Crystal, Symmetry, Functional, Volume [Å³ per atom]
Al₄CdSb₄Te, R3m, DFT-HSE06, 30.4
cubic perovskite SrFeO3, Pm-3m, HISS, 11.2